DFT results

r2SCAN meta-GGA gives As4Mo3Ti (Pm) a ΔE_f of -0.47 eV atom⁻¹.

r2SCAN+rVV10 predicts that Lu6O12W (R-3) has a ΔE_f of -3.66 eV atom⁻¹.

r2SCAN meta-GGA predicts that HfTiIr (Imma) has a ΔE_f of -0.84 eV atom⁻¹.

r2SCAN+rVV10 gives Ag8In7PdSe8Te8 (C2) a ΔE_f of -0.34 eV atom⁻¹.

r2SCAN meta-GGA predicts that Nb3S3Se (P63/m) has a ΔE_f of -1.20 eV atom⁻¹.

r2SCAN meta-GGA predicts that CuHg2InSe4 (I-42m) has a ΔE_f of -0.41 eV atom⁻¹.

r2SCANh predicts that HgBe15Te8S8 (C2) has a ΔE_f of -0.74 eV atom⁻¹.

r2SCANh gives ScGa7Nb8O32 (Cm) a ΔE_f of -2.68 eV atom⁻¹.

r2SCAN+rVV10 predicts that In31Se32TcTe16 (Cm) has a ΔE_f of -0.54 eV atom⁻¹.

r2SCAN+rVV10 predicts that Ac2MnO5 (Pnma) has a ΔE_f of -3.21 eV atom⁻¹.

rev-vdW-DF2 gives ordered GaSe0.5S0.5 (P3m1) a ΔE_f of -0.46 eV atom⁻¹.

r2SCAN meta-GGA predicts that LiO2Tl3 (C2/m) has a ΔE_f of -0.88 eV atom⁻¹.